Computed values

Formula & Method & Remark & Minimum energy thermochemically required for the reaction at 0 K [eV] \\
\hline
dissociative electron ionisation of an isolated CoClBr molecule giving neutral CoCl, Br⁺ and 2 outgoing electrons & r²SCAN-D4//ωB97X-D3(BJ) & not checked against measurements & 15.61 \\